Calculated properties

With GGA-PBEsol, we obtain for a Be2Mn(10-10) slab [P63/mmc, #194] (10.7 Å slab) (remark: doubtful) a work function Φ of 4.76 eV.
With GGA-PBEsol, we obtain for a TiTaCN(11-20) slab [R3m, #160] (9.2 Å slab) a work function Φ of 3.68 eV.
Calculations on a MgNi2P(100) slab [Pnma, #62] (9.6 Å slab) with r2SCAN meta-GGA yield a work function Φ of 3.44 eV.
Calculations on a Ti2CuAl(110) slab [Pmmm, #47] (4.6 Å slab) with r2SCAN meta-GGA (remark: doubtful: the cells may differ in a second way, such as a distortion that only some of them made, so their differences needn't come from the stated change) yield a work function Φ of 4.60 eV.
Calculations on an ordered Si2.5Ge1.5C(100) slab [I-4m2, #119] (5.4 Å slab) with optB88-vdW yield a work function Φ of 4.97 eV.
Calculations on a two-dimensional structure of Bi3SbTa4Se16 with WC yield a work function Φ of 5.53 eV.
With GGA-PBEsol, we obtain for the (010) surface of CSi7 [Cm] (7.3 Å film) a work function Φ of 4.91 eV.
With GGA-PBE, we obtain for a CuP2(001) slab [P21/c, #14] (7.0 Å slab) a work function Φ of 5.22 eV.
Calculations on an InAl5(010) slab [C2/m, #12] (13.6 Å slab) with DFT-LDA yield a work function Φ of 4.28 eV.
Calculations on a two-dimensional structure of TaVS5 [Pmm2, #25] (1 monolayer) with PBE+D3(BJ) (remark: doubtful) yield a work function Φ of 5.77 eV.
Calculations on a two-dimensional structure of SnSiTe [P4/nmm, #129] (1 monolayer) with GGA-PBE yield a work function Φ of 5.08 eV.
With GGA-PBEsol, we obtain for a Ta2NbC3(100) slab [C2/m, #12] (13.3 Å slab) a work function Φ of 3.66 eV.